With r²SCAN, we obtain for AgMn2Pd6 (space group C2/m) a nearest-neighbour bond length d(Mn–Pd) of 2.70 Å and a nearest-neighbour bond length d(Pd–Ag) of 2.75 Å. With r²SCAN, we obtain for Ca2IrO6Sn (space group P21/c) a nearest-neighbour bond length d(Ir–O) of 2.00 Å, a nearest-neighbour bond length d(Sn–O) of 2.05 Å and a nearest-neighbour bond length d(Ca–O) of 2.31 Å.